{"compound": "IrAl (CsCl prototype), Σ5 (310)[001] symmetric tilt GB, Cl on Al site", "system": "one solute atom per 0.85 nm²", "method": "r2SCAN", "remark": "not checked against measurements; the solute relaxes over 1 Å off that site", "lowest segregation energy, referenced to a substitutional site in bulk IrAl (negative values favour segregation) [eV]": -2.81}